1. CdI2-type germanium diiodide, nanosheet, 2 ML: rev-vdW-DF2 average electron effective mass 0.22 m_e
2. Sn2S3Se [Cm, no. 8]: DFT-LDA (remark: doubtful) average electron effective mass 0.31 m_e
3. InGaS2 [R3m, no. 160], nanosheet, 2 ML: r²SCAN+rVV10 average electron effective mass 0.22 m_e
4. Sr2AlNbO6 [P4/mmm]: rSCAN (remark: doubtful) average electron effective mass 0.43 m_e
5. HfPtS4 [P2/m, no. 10]: rev-vdW-DF2 average electron effective mass 0.43 m_e
6. 1T-SnSSe, nanosheet, 2 ML: PBE+D3 average electron effective mass 0.35 m_e
7. Cu2Ag2SO [Cmm2, no. 35]: BLYP average electron effective mass 0.53 m_e
8. KNaBiNbO6 [F-43m, no. 216]: PW91 average electron effective mass 0.26 m_e
9. brucite (MgH2O2), nanosheet, layer count 1: r²SCAN+D3(BJ) average electron effective mass 0.77 m_e
10. ZnInAlO4 [Imma]: DFT (PBEsol) average electron effective mass 0.25 m_e
11. Mg2HfZrO6 [R3, no. 146]: DFT-LDA average electron effective mass 2.17 m_e
12. lead nickel tungstate [Fm-3m, no. 225]: SCAN average electron effective mass 2.21 m_e
13. In2GeSiO7 [Cm, no. 8]: DFT (PBE) average electron effective mass 0.29 m_e
14. Mg2Bi3SbO12 [Cmm2, no. 35]: r2SCAN meta-GGA average electron effective mass 0.21 m_e
15. ZrSiN2O [Cc, no. 9]: DFT (PBE) average electron effective mass 2.27 m_e
16. In4AlGaP6 [P1]: DFT (PBEsol) average electron effective mass 0.09 m_e